Calculations on Fe3Co2PdNi6 intermetallic (Pm) with PBEsol yield a mean Pd-site bond distance (CN = 12) of 2.537 Å.
Calculations on Ni2Pd intermetallic (P2/m) with PBEsol yield a mean Pd-site bond distance (CN = 12) of 2.586 Å.
Calculations on Mn2Fe5Pd3 intermetallic (P2/m) with PBEsol (remark: doubtful) yield a mean Pd-site bond distance (CN = 12) of 2.613 Å.
With PBEsol, we obtain for MnFeCo2Pd6 intermetallic (P2_1/m) a mean Pd-site bond distance (CN = 12) of 2.680 Å.
With PBEsol, we obtain for Pd5Ni4 intermetallic (C2/m) a mean Pd-site bond distance (CN = 12) of 2.633 Å.
With r2SCAN, we obtain for Au3Pd7 intermetallic (C2/m) a mean Pd-site bond distance (CN = 12) of 2.808 Å.
With PBEsol, we obtain for CoPdPt6Ni6 intermetallic (Cm) a mean Pd-site bond distance (CN = 12) of 2.645 Å.